First-principles data

Within MS-B86bl, the (110) ScMg4Ca3 surface in P4/mmm (10.7 Å slab) (remark: doubtful: it includes the strain energy of another functional's geometry) is found to have a specific surface energy of 0.66 J/m2.
HgSnS2 in P-3m1 was studied in HSEsol, where its calculated bandgap equals 0.48 eV.
SiGe3S8 in P1 was studied in rVV10, where its G_H equals 9.22 GPa, its polycrystalline Young's modulus (Hill) equals 23.79 GPa, its highest phonon frequency at q = 0 for the cell used in the calculation equals 518.8 1/cm, its enthalpy of mixing ΔH_mix from the P21/c end members SiS2 and GeS2 equals 0.853 meV/atom and its Poisson's ratio ν_H in the Hill approximation equals 0.290.
Co substituting for Ni in SrCuNiP2 in I-4m2 (1 in 5) was studied in LDA (remark: doubtful: it includes the strain energy of another functional's geometry), where its ΔE_sub equals 0.26 eV.